At the PBEsol level, Hf2MnAu9 (P4/mmm) (lattice fixed to that of Nb2MnAu9) shows a calculated bandgap energy of 0.00 eV.